(101)-oriented alpha-cristobalite SiO$_{2}$ with 4.9 Q3 Si-OH surface sites per nm², band of the Si-O stretch of O bonded to La and Si (one mode per cell) at the reacting site after the step La-O-H* + HfCl4 → La-O-HfCl3* + HCl (earlier: LaCp3 binds at O-H and loses Cp as CpH, then H2O replaces the grafted group's Cp with OH, releasing CpH (twice)), cell area 1.6 nm² by r2SCAN+rVV10 (remark: such values missed their lab check in r2SCAN+rVV10; the product may have lower forms) -> harmonic wavenumber 1014 cm-1, harmonic wavenumber with D in place of H 1021 cm-1
β-Si$_{3}$N$_{4}$(0001) surface terminated with 6.0 NH$_{2}$ and 6.0 NH per nm², band of the umbrella of CH3 bonded to C (one mode per cell) at the reacting site after the step N-H* + Si(nPr)(OMe)3 → N-Si(nPr)(OMe)2* + MeOH, cell area 1.5 nm² by rev-vdW-DF2 (remark: such values missed their lab check in r2SCAN+rVV10; the product may have lower forms) -> harmonic wavenumber 1354 cm-1
Si(110) surface with all other sites capped by H, band of the umbrella of SiH3 bonded to Si (one mode per cell) at the reacting site after the step Si2H6(g) → Si2H5* + H* (at two bonded surface atoms (bare Si and bare Ge)), cell area 1.3 nm² by rev-vdW-DF2 (remark: the product may have lower forms) -> harmonic wavenumber 837 cm-1
ferroelectric orthorhombic HfO$_{2}$, complex formed by a Sr-for-Hf substitution and H at an interstitial site, charge -1, C1 symmetry, local vibrational mode: the highest of 3, mainly a stretch of O-H by r2SCAN (remark: the structure may be metastable in r2SCAN) -> harmonic wavenumber 3586 cm-1, harmonic wavenumber (D in place of the defect's H) 2609 cm-1, harmonic wavenumber (¹⁸O in place of ¹⁶O at an O 0.97 Å from the defect's H) 3574 cm-1
bare Mo(110), band of the bend of CH bonded to two C and Mo (mixed with the C-C stretch of CH bonded to two C and Mo; the higher in wavenumber of 2 such; one mode per cell) at the reacting site before the step C5H5* + H* → CpH (earlier: CpH dissociates at a bond to H), 1.1 nm² cell by rev-vdW-DF2 (remark: such values missed their lab check in r2SCAN+rVV10) -> harmonic wavenumber 1318 cm-1
bare Ru(0001), band of the bend of CH bonded to two C, Pt and Ru (mixed with the twist of CH2 bonded to C and Ru; the 3rd highest in wavenumber of 8 such; one mode per cell) at the reacting site after the step Pt(MeCp)Me3 → C9H15Pt* + H* (Pt(MeCp)Me3 dissociates at a C-H bond of the ring's methyl), 1.0 nm² cell by rev-vdW-DF2 (remark: such values missed their lab check in r2SCAN+rVV10; the product may have lower forms) -> harmonic wavenumber 1181 cm-1
amorphous InGaZnO4 with 6.9 OH per nm², band of the bend of OH bonded to Ga and In (the 4th highest in wavenumber of 4 such; one mode per cell) at the reacting site before the step O-H* + MoO2Cl2 → O-MoO2Cl* + HCl, 1.2 nm² cell by r2SCAN+rVV10 (remark: such values missed their lab check in r2SCAN+rVV10; one small patch, and a learned potential made the glass; less sure, as it couples to atoms that were held) -> harmonic wavenumber 392 cm-1, harmonic wavenumber with D in place of H 316 cm-1